CsInSn$_2$F$_8$ (P$\bar{1}$, #2); DFT-r2SCAN; hole effective mass at 24° from the b axis: 1.8 m_e; hole mass m$_h$ at 9 degrees from [11$\bar{1}$]: 3.6 m_e; hole mass m$_h$ at 17 degrees from [101]: 6.5 m_e
GaCr5Se8 (C2/m); DFT-r2SCAN; total magnetic moment per atom: 1.07 μB/atom
WNiRu$_2$ (P4/mmm, #123); DFT-r2SCAN; shear modulus: 164 GPa; modulus of elasticity: 418 GPa; Poisson's ratio ν: 0.28; ρ: 13.9 g cm⁻³; bulk modulus −V(∂P/∂V): 312 GPa; universal elastic anisotropy index: 0.64
KZnBe$_3$F$_9$ (P$\bar{6}$c2, #188); DFT-r2SCAN; E(VB) − E(VB−1): 0.00 eV
Ba$_2$LaSbO$_6$ (R$\bar{3}$, #148); DFT-r2SCAN; absolute value of the nuclear quadrupole coupling constant of lanthanum: 18.7 MHz; max. NQR freq. (La): 4.01 MHz; V$_{zz}$(Sb): 0.20 ×10²¹ V/m²; asymmetry parameter of the electric field gradient at Sb: 0.00; absolute value of the nuclear quadrupole coupling constant of antimony: 2.67 MHz; max. NQR freq. (Sb): 0.802 MHz
Ca$_{10}$(PO$_4$)$_6$Te (P$\bar{3}$, #147); DFT-r2SCAN; bulk modulus −V(∂P/∂V): 86.1 GPa
K$_2$ZrI$_4$Cl$_2$ (C2/m, #12); DFT-HSE06; calculated minimum direct energy gap: 2.62 eV; calculated E$_g$ (with SOC): 2.55 eV; calculated lowest direct energy gap with spin–orbit effects: 2.55 eV
Mg$_2$Co$_3$O$_8$ (P6$_3$mc, #186); r²SCAN+U; mean Bader charge on magnesium atoms: 1.76 e; mean Bader charge on cobalt atoms: 1.67 e; mean Bader charge on oxygen atoms: -1.07 e
C$_6$H$_{15}$Cl$_3$N$_3$P$_3$ (P$\bar{1}$, #2); DFT-HSE06; calculated minimum direct energy gap: 4.18 eV; calculated E$_g$ (with SOC): 4.18 eV
RuPO$_4$ (Cmcm, #63); DFT-r2SCAN; bandgap pressure coefficient α$_P$: -3.1 meV/GPa; calculated ∂E$_g$/∂(ln V): 0.38 eV; calculated hydrostatic deformation potential of the lowest direct gap (dE/d ln V): -0.62 eV; slope of ln(magnetic moment) vs. ln(volume): 0.29; bulk modulus −V(∂P/∂V): 124 GPa
Cu$_2$UO$_2$(AsO$_4$)$_2$ (C2/m, #12); r²SCAN+U; arsenic 4s occupation number per atom: 0.5; barycentre of the filled part of the As 4s band referenced to the valence band edge E$_v$: -8.77 eV; arsenic 4p occupation number per atom: 1.2; barycentre of the filled part of the As 4p band referenced to the valence band edge E$_v$: -4.86 eV; oxygen 2p occupation number per atom: 4.8; barycentre of the filled part of the O 2p band referenced to the valence band edge E$_v$: -2.55 eV
MnRh$_4$ (I4/m, #87); r²SCAN + SOC; magnetocrystalline anisotropy K: -0.10 MJ/m³; anisotropy energy E$_{ani}$: -0.044 meV per magnetic atom
Hf4RhAl (I422); DFT-r2SCAN; reflectance at a wavelength of 450 nm: 50 %; reflectance at a wavelength of 550 nm: 55 %; reflectance at a wavelength of 633 nm: 60 %; reflectance at a wavelength of 650 nm: 62 %
Sr$_2$Ge$_2$S$_5$ (P2$_1$/c, #14); DFT-r2SCAN; calculated minimum direct energy gap: 2.48 eV
C12S2Cl10 (C2/c); r²SCAN + SOC; magnitude of the valence-band spin splitting: 0.00 meV; α (VB spin splitting): 0.00 eV Å; spin splitting of the conduction band: 0.00 meV; conduction-band spin-splitting constant α: 0.00 eV Å
Sr$_2$NiSi$_3$ (Fmmm, #69); DFT-r2SCAN; N(E$_F$): 0.40 per eV per atom
LaCu2Sn (Pmmn), 119Sn Mössbauer spectrum; DFT-r2SCAN; isomeric shift of Sn referred to CaSnO$_3$ or SnO$_2$: 1.61 mm/s; Sn Mössbauer ΔE$_Q$: -0.21 mm/s; V$_{zz}$(Sn): 2.53 ×10²¹ V/m²; asymmetry parameter of the electric field gradient at Sn: 0.34
ScZr$_4$Ni$_5$Sn$_5$ (R3m, #160); DFT-r2SCAN; real dielectric function ε$_1$(633 nm): 15; dielectric loss factor ε″ at 633 nm wavelength: 19
NaPb$_2$MnF$_{11}$ (C2/m, #12); r²SCAN+U; energy above the convex hull: 82 meV per atom; ρ: 5.09 g cm⁻³; energy of formation including the spin-orbit interaction: -2.396 eV per atom
Ag$_2$BiInS$_4$ (Pmn2$_1$, #31); r²SCAN+rVV10; bandgap pressure coefficient α$_P$: -109 meV/GPa; calculated ∂E$_g$/∂(ln V): 3.56 eV; calculated hydrostatic deformation potential of the lowest direct gap (dE/d ln V): 2.52 eV; bulk modulus −V(∂P/∂V): 32.8 GPa
Au$_8$Ga (I4/mmm, #139); DFT-r2SCAN; average interband contribution to Im(ε) in the 800–2500 nm range: 34
BaCa6V4O17 (R-3m); DFT-r2SCAN; mean Bader charge on barium atoms: 1.70 e; mean Bader charge on calcium atoms: 1.62 e; mean Bader charge on vanadium atoms: 2.23 e; mean Bader charge on oxygen atoms: -1.20 e
rubidium tetraperoxomolybdate(VI) (Rb$_2$Mo(O$_2$)$_4$) (P2$_1$/c, #14); DFT-HSE06; calculated band gap: 3.26 eV
RaPb(BO$_3$)$_2$ (R$\bar{3}$, #148); r²SCAN shifted to the HSE06 gap; E$_{onset}$ (direct absorption, α = 1/μm): 3.87 eV; calculated onset–gap separation (E$_{onset}$ − E$_{gap}$): 0.43 eV; E$_{onset}$ (direct absorption, α = 10/μm): 4.38 eV; α$_{direct}$ at λ = 589 nm: 0.00 per μm; maximum theoretical PV efficiency for a 0.5-micrometer-thick absorber (direct absorption only): 0.1 %
Ca$_2$InSbO$_6$ (C2/m, #12); DFT-r2SCAN; Sb–O nearest-neighbor distance: 1.98 Å; In–O nearest-neighbor distance: 2.13 Å; Ca–O nearest-neighbor distance: 2.31 Å
NdMn2 (Ama2); DFT-r2SCAN; neodymium 5d occupation number per atom: 2.7; Nd 5d-band center vs. E$_F$ (occupied states): -1.55 eV; manganese 3d occupation number per atom: 5.5; Mn 3d-band center vs. E$_F$ (occupied states): -3.31 eV
NaTlPb$_2$Cl$_6$ (R3, #146); DFT-HSE06; calculated band gap: 4.17 eV
Ag2AuGa (Pnma); DFT-r2SCAN; ρλ product along the least favorable axis: 18.2 ×10⁻¹⁶ Ω m²
Na$_3$Tm$_2$ScTe$_6$ (C2/m, #12); r²SCAN+rVV10; electron band mass: 0.57 m_e
Ba$_2$Pd$_3$PtSn$_4$ (P$\bar{4}$m2, #115); DFT-r2SCAN; Pd–Sn nearest-neighbor distance: 2.70 Å; Pt–Sn nearest-neighbor distance: 2.70 Å; Ba–Pd nearest-neighbor distance: 3.58 Å
RbTl$_3$Cl$_4$ (Cmmm, #65); r²SCAN+rVV10; energy above the convex hull: 31 meV per atom; cohesive energy of the solid: 3.09 eV per atom; ρ: 5.31 g cm⁻³; energy of formation including the spin-orbit interaction: -1.383 eV per atom
titanium niobium oxide (TiNb$_2$O$_7$) (P1, #1); DFT-r2SCAN; ⟨V$_{Bader}$⟩(Ti): 7.2 Å^3; ⟨V$_{Bader}$⟩(Nb): 9.4 Å^3; ⟨V$_{Bader}$⟩(O): 14.9 Å^3